First-principles data

With PW6B95-D3(BJ)//ωB97X-D3(BJ), we obtain for the gas-phase reaction Hf(CH3O)(MeCp)2(CH3) + SiH3NHSiH3 → Hf(N(SiH3)2)(MeCp)2(CH3) + CH3OH (second reactant: a molecular model of an imide bridge; surface modeled: silicon nitride) (remark: not checked against measurements) a reaction enthalpy at 298 K of 32.2 kJ/mol.